Simulation summary

Formula & Space group & Case & Method & Remark & Result \\
\hline
HfSn2Se6 & R-3 & sheet, 1 layer & rVV10 & - & cleavage energy 0.36 J/m² \\
AgCu₂BiF₈ & I422 & Cr_Cu center, 1 in 4 & r²SCAN & - & lattice constant a 5.556 Å; lattice constant c 10.55 Å; mean distance from the doped site to its 4 nearest neighbours 1.946 Å; change in volume per atom 1.008 % \\
CuAlF₆ & R-3 & (11-20) surface, 9.7 Å film & LDA+U & - & ionization potential 10.16 eV \\
Fe₃Pt₂Ni & P4/mmm & (101) surface, 10.3 Å film & HSE & - & work function 4.27 eV \\
TiPd₂Zn₃ & P4mm & V_Pd[0] center (next to 4 Pd, 1 Ti and 9 Zn), 24-atom cell & r²SCAN & - & density of states within about 0.4 eV of the Fermi level 0.499 states/eV per atom; spin polarisation near the Fermi level 5.88 %; net spin moment of the cell 2.416 μB; largest spin moment on one atom 0.870 μB \\
CoAu₂Cu₃Sn₆ & P3m1 & Ni_Cu center (next to 1 Co, 1 Cu and 6 Sn), 1 in 9 & r²SCAN & - & lattice constant a 4.131 Å; lattice constant c 15.75 Å; mean distance from the doped site to its 8 nearest neighbours 2.614 Å; change in volume per atom -0.441 % \\
Ba₂CuO₃ & Immm & La_Ba center, 1 in 10 & GGA-PBEsol & doubtful: a missing or small moment may come from starting with too little spin, or none & substitution energy -1.82 eV \\
In₈Te₃Se₄S & P3m1 & V_In[0] center (site 3 of 8), 48-atom cell & r2SCAN+D3(BJ)-ATM & doubtful: the moment doesn't fit the electron count, so bands are partly filled on this k-mesh & calculated widest gap near the Fermi level 0.562 eV; calculated gap between filled and empty levels 0.000 eV \\
TaRuNi4 & F-43m & Co substituting for Ru, 1 in 4 & PBEsol+DMFT & - & largest lasting moment of a d shell in the paramagnet 1.390 μB; largest instantaneous moment of a d shell 1.768 μB \\
BaLa₄ & I4/mmm & (101) surface, 7.3 Å film & GGA-PBEsol & - & work function 2.82 eV \\
Cd3ZnS2Se2 & Amm2 & - & GGA-PBEsol & - & lattice constant a 3.927 Å; lattice constant b 10.54 Å; lattice constant c 8.201 Å \\
Y₆Co₂Zn & Immm & Mn_Co center (9-fold site), 1 in 8 & r²SCAN & doubtful & density of states within about 0.4 eV of the Fermi level 0.902 states/eV per atom; spin polarisation near the Fermi level -7.26 %; net spin moment of the cell 4.014 μB; largest spin moment on one atom 3.357 μB \\
PbCdSn₂Te₄ & C2/m & - & HISS & - & mean electron mass 0.15 electron masses \\
HgZnSe2 & I-42d & (110) surface, 4.2 Å film & HSE & - & calculated smallest direct gap 2.521 eV \\
Cu₂Zn₃ & Fdd2 & (100) surface, 6.5 Å film & PET-OMAD-S (machine-learned potential) & doubtful: the cells may differ in a second way, such as a distortion that only some of them made, so their differences needn't come from the stated change & surface energy 1.06 J/m² \\
Ni₂SnSb & P-6m2 & V_Ni[0] center, 32-atom cell, from the pure elements & AM05 & doubtful: it includes the strain energy of another functional's geometry & defect formation energy 0.94 eV \\
LaY₅Sb₆ & C2/m & - & r²SCAN & - & lattice constant a 7.682 Å; lattice constant b 13.31 Å; lattice constant c 7.684 Å; density 5.894 g/cm³; mean distance to the nearest neighbour 3.103 Å; β of the conventional cell 109.5 ° \\
Zn₂SiF₈ & C2/m & Cl_F center (2-fold site), 1 in 24 & r²SCAN & doubtful: it includes the strain energy of another functional's geometry & substitution energy 3.23 eV \\
CoPt₂Cu₄ & Immm & (100) surface, 4.0 Å film & r2SCAN+rVV10 & doubtful: it includes the strain energy of another functional's geometry & surface energy 2.28 J/m² \\
Ba₂IrNiZn₆ & R-3m & - & GGA-PBEsol & - & density of states within about 0.2 eV of the Fermi level 0.446 states/eV per atom \\
SrPdP & P213 & In substituting for Pd, 1 in 8 & r²SCAN & - & density of states within about 0.4 eV of the Fermi level 0.383 states/eV per atom \\
TaNbNi₂Al₄ & Cm & (010) surface, 7.5 Å film & r²SCAN & - & work function 4.21 eV \\
MoW₃Os₂Te₈ & P1 & - & PET-OMAD-S (machine-learned potential) & - & transverse speed of sound in a polycrystal 1.626 km/s; elastic Debye temperature 184.5 K \\
HfRu₂In & P4/mmm & V_Hf[0] center, 32-atom cell, from the pure elements & PET-MAD-S 1.6 (machine-learned potential) & - & defect formation energy 5.53 eV \\
Ti₃B₄ & C2/m & Cl_B center (9-fold site), 1 in 20 & DFT-LDA & - & density of states within about 0.4 eV of the Fermi level 0.348 states/eV per atom \\
SrScCuSSe₂ & Cmcm & (110) surface, 3.7 Å film & HSE & - & ionization potential 5.34 eV \\
Rb2NiBr5 & I4mm & Cs substituting for Rb, 1 in 8 & PBEsol+DMFT & - & largest lasting moment of a d shell in the paramagnet 1.086 μB; largest instantaneous moment of a d shell 1.433 μB \\
ScZnIn₂ & Cmcm & - & DFT-LDA & - & calculated band gap 0.00 eV \\
CoPtNi₃Al₃ & Pm & V_Al[0] center (site 2 of 3), 24-atom cell & r²SCAN & - & mean outward shift of the defect site's first shell of neighbours -0.037 Å; largest shift of a host atom 0.056 Å \\
Ni₂CuSn & Pmmm & - & MS1 & doubtful: it includes the strain energy of another functional's geometry & energy of formation -0.11 eV per atom \\
Mg₂AgGa₈ & P4/mmm & - & HSE & - & density of states within about 0.4 eV of the Fermi level 0.316 states/eV per atom \\
SrAgAuSiTe₃Se & P1 & - & PBE0 & doubtful: it includes the strain energy of another functional's geometry & energy of mixing from SrAg2SiTe3Se and SrAu2SiTe3Se in the P1 structure -0.543 meV/atom \\